DFT results

When monoclinic YCsP2Se5S2 (C2) is calculated with r2SCAN+rVV10, the Cs 5p orbital occupancy per atom is 6.0, the barycentre of the filled part of the Cs 5p band referenced to the valence band edge E$_{v}$ is -7.54 eV, the Y 4d orbital occupancy per atom is 1.7, the P 3p orbital occupancy per atom is 2.9, the Se 4p orbital occupancy per atom is 4.5 and the barycentre of the filled part of the Se 4p band referenced to the valence band edge E$_{v}$ is -1.86 eV.
We ran r2SCAN+rVV10 on Nb$_{2}$MoSe$_{4}$S$_{2}$ (R3m, no. 160) and found that its Nb 4d orbital occupancy per atom is 4.1, its centre of gravity of the occupied Nb 4d states with respect to the Fermi energy is -2.87 eV, its Mo 4d orbital occupancy per atom is 5.0, its centre of gravity of the occupied Mo 4d states with respect to the Fermi energy is -3.56 eV, its Se 4p orbital occupancy per atom is 4.3 and its centre of gravity of the occupied Se 4p states with respect to the Fermi energy is -2.97 eV.
We ran r2SCAN+rVV10 on BaPd$_{2}$Te$_{4}$ (P2$_{1}$/m, no. 11) and found that its Te 5p orbital occupancy per atom is 4.4 and its barycentre of the filled part of the Te 5p band referenced to the valence band edge E$_{v}$ is -2.61 eV.
We ran r²SCAN on Al2AmSi2O8 (P-3c1) and found that its Al 3p orbital occupancy per atom is 0.7, its barycentre of the filled part of the Al 3p band referenced to the valence band edge E$_{v}$ is -8.06 eV, its Am 6d orbital occupancy per atom is 0.7, its barycentre of the filled part of the Am 6d band referenced to the valence band edge E$_{v}$ is -7.20 eV, its Am 5f orbital occupancy per atom is 7.0 and its barycentre of the filled part of the Am 5f band referenced to the valence band edge E$_{v}$ is -0.12 eV.
When MgGaRhO$_{4}$ (P4$_{1}$22, no. 91) is calculated with r²SCAN, the O 2p orbital occupancy per atom is 5.0 and the barycentre of the filled part of the O 2p band referenced to the valence band edge E$_{v}$ is -4.19 eV.
We ran r2SCAN+rVV10 on La$_{5}$Sb$_{2}$AsN (P4/mmm, no. 123) and found that its N 2p orbital occupancy per atom is 3.8 and its centre of gravity of the occupied N 2p states with respect to the Fermi energy is -3.10 eV.
We ran r²SCAN on MgNbIrZn (F-43m) and found that its Nb 4d orbital occupancy per atom is 4.9, its barycentre of the filled part of the Nb 4d band referenced to the valence band edge E$_{v}$ is -2.21 eV, its Ir 5d orbital occupancy per atom is 8.1, its barycentre of the filled part of the Ir 5d band referenced to the valence band edge E$_{v}$ is -2.92 eV, its Zn 3d orbital occupancy per atom is 10 and its barycentre of the filled part of the Zn 3d band referenced to the valence band edge E$_{v}$ is -6.99 eV.
When Ba6Ca2Ru3TaO18 (P3m1) is calculated with r²SCAN, the O 2p orbital occupancy per atom is 5.1 and the barycentre of the filled part of the O 2p band referenced to the valence band edge E$_{v}$ is -2.75 eV.
We ran r2SCAN+rVV10 on C$_{14}$H$_{20}$N$_{6}$O$_{8}$S$_{2}$Zn (P-1, no. 2) and found that its Zn 3d orbital occupancy per atom is 10, its barycentre of the filled part of the Zn 3d band referenced to the valence band edge E$_{v}$ is -4.68 eV, its C 2p orbital occupancy per atom is 2.5, its barycentre of the filled part of the C 2p band referenced to the valence band edge E$_{v}$ is -5.70 eV, its O 2p orbital occupancy per atom is 4.8 and its barycentre of the filled part of the O 2p band referenced to the valence band edge E$_{v}$ is -5.12 eV.
When CsPm(SeO$_{4}$)$_{2}$ (P-3, no. 147) is calculated with r²SCAN, the Cs 5p orbital occupancy per atom is 6.0, the barycentre of the filled part of the Cs 5p band referenced to the valence band edge E$_{v}$ is -5.21 eV, the Pm 5d orbital occupancy per atom is 1.1, the barycentre of the filled part of the Pm 5d band referenced to the valence band edge E$_{v}$ is -3.02 eV, the Se 4p orbital occupancy per atom is 1.4 and the barycentre of the filled part of the Se 4p band referenced to the valence band edge E$_{v}$ is -4.96 eV.
We ran r²SCAN on Sr$_{2}$Pd$_{3}$Au$_{4}$ (Fmmm, no. 69) and found that its Pd 4d orbital occupancy per atom is 9.5, its centre of gravity of the occupied Pd 4d states with respect to the Fermi energy is -2.38 eV, its Au 5d orbital occupancy per atom is 9.8 and its centre of gravity of the occupied Au 5d states with respect to the Fermi energy is -4.15 eV.
When Ni$_{3}$Ir$_{2}$B$_{2}$ (C2/m, no. 12) is calculated with r²SCAN, the Ni 3d orbital occupancy per atom is 8.8, the centre of gravity of the occupied Ni 3d states with respect to the Fermi energy is -2.24 eV, the Ir 5d orbital occupancy per atom is 7.9, the centre of gravity of the occupied Ir 5d states with respect to the Fermi energy is -3.69 eV, the B 2p orbital occupancy per atom is 2.7 and the centre of gravity of the occupied B 2p states with respect to the Fermi energy is -5.30 eV.
We ran r²SCAN on Ca$_{2}$PtTe$_{4}$O$_{10}$Cl$_{2}$ (P-1, no. 2) and found that its Pt 5d orbital occupancy per atom is 8.4, its barycentre of the filled part of the Pt 5d band referenced to the valence band edge E$_{v}$ is -1.64 eV, its Te 5s orbital occupancy per atom is 1.4, its barycentre of the filled part of the Te 5s band referenced to the valence band edge E$_{v}$ is -9.27 eV, its Te 5p orbital occupancy per atom is 1.9 and its barycentre of the filled part of the Te 5p band referenced to the valence band edge E$_{v}$ is -5.19 eV.
When Ga$_{2}$V$_{4}$O$_{9}$ (C2/c, no. 15) is calculated with r2SCAN+U, the O 2p orbital occupancy per atom is 5.0 and the barycentre of the filled part of the O 2p band referenced to the valence band edge E$_{v}$ is -4.51 eV.
When orthorhombic Sr$_{2}$Si (Pnma, no. 62) is calculated with r²SCAN, the Si 3p orbital occupancy per atom is 4.4 and the barycentre of the filled part of the Si 3p band referenced to the valence band edge E$_{v}$ is -0.84 eV.
When Tl$_{3}$La$_{2}$NdSe$_{6}$ (C2/m, no. 12) is calculated with r2SCAN+rVV10, the Tl 6s orbital occupancy per atom is 1.9, the barycentre of the filled part of the Tl 6s band referenced to the valence band edge E$_{v}$ is -4.60 eV, the Tl 6p orbital occupancy per atom is 0.9, the La 5d orbital occupancy per atom is 1.8, the La 4f orbital occupancy per atom is 0.2 and the barycentre of the filled part of the La 4f band referenced to the valence band edge E$_{v}$ is -1.59 eV.
When BaPd3Si (Imma) is calculated with r²SCAN, the Ba 5p orbital occupancy per atom is 6.0, the centre of gravity of the occupied Ba 5p states with respect to the Fermi energy is -13.48 eV, the Pd 4d orbital occupancy per atom is 9.4, the centre of gravity of the occupied Pd 4d states with respect to the Fermi energy is -3.02 eV, the Si 3p orbital occupancy per atom is 3.0 and the centre of gravity of the occupied Si 3p states with respect to the Fermi energy is -3.25 eV.
We ran r²SCAN on La$_{2}$Ir$_{3}$PdGa$_{4}$ (P-4m2, no. 115) and found that its La 5d orbital occupancy per atom is 2.0, its centre of gravity of the occupied La 5d states with respect to the Fermi energy is -2.98 eV, its La 4f orbital occupancy per atom is 0.2, its centre of gravity of the occupied La 4f states with respect to the Fermi energy is -2.02 eV, its Ir 5d orbital occupancy per atom is 8.1 and its centre of gravity of the occupied Ir 5d states with respect to the Fermi energy is -2.66 eV.
When CH$_{5}$Br$_{3}$SZn (P1, no. 1) is calculated with r2SCAN+rVV10, the Br 4p orbital occupancy per atom is 5.6 and the barycentre of the filled part of the Br 4p band referenced to the valence band edge E$_{v}$ is -1.41 eV.
We ran r²SCAN on La$_{2}$Sn$_{2}$O$_{7}$ pyrochlore and found that its Sn 5p orbital occupancy per atom is 0.9, its barycentre of the filled part of the Sn 5p band referenced to the valence band edge E$_{v}$ is -3.23 eV, its O 2p orbital occupancy per atom is 4.9 and its barycentre of the filled part of the O 2p band referenced to the valence band edge E$_{v}$ is -1.70 eV.
We ran r²SCAN on FrAm2Ta3O10 (P4/mmm) and found that its Am 6d orbital occupancy per atom is 0.9, its centre of gravity of the occupied Am 6d states with respect to the Fermi energy is -6.07 eV, its Am 5f orbital occupancy per atom is 6.8, its centre of gravity of the occupied Am 5f states with respect to the Fermi energy is -0.27 eV, its Ta 5d orbital occupancy per atom is 2.4 and its centre of gravity of the occupied Ta 5d states with respect to the Fermi energy is -6.72 eV.
We ran r2SCAN+rVV10 on CmHCl$_{2}$ (R3m, no. 160) and found that its Cm 6d orbital occupancy per atom is 1.8, its Cm 5f orbital occupancy per atom is 7.1, its mean energy of filled Cm 5f states referenced to the top of the valence band is -1.68 eV, its H 1s orbital occupancy per atom is 1.1, its barycentre of the filled part of the H 1s band referenced to the valence band edge E$_{v}$ is -2.14 eV and its Cl 3p orbital occupancy per atom is 5.3.
When Cu$_{3}$Ti$_{3}$NbO$_{12}$ (R-3, no. 148) is calculated with r²SCAN, the Cu 3d orbital occupancy per atom is 9.1, the centre of gravity of the occupied Cu 3d states with respect to the Fermi energy is -2.69 eV, the Ti 3d orbital occupancy per atom is 1.9, the centre of gravity of the occupied Ti 3d states with respect to the Fermi energy is -3.96 eV, the Nb 4d orbital occupancy per atom is 2.5 and the centre of gravity of the occupied Nb 4d states with respect to the Fermi energy is -4.89 eV.
We ran r²SCAN on BaRuIrP$_{2}$ (I-4m2, no. 119) and found that its P 3p orbital occupancy per atom is 3.7 and its centre of gravity of the occupied P 3p states with respect to the Fermi energy is -4.87 eV.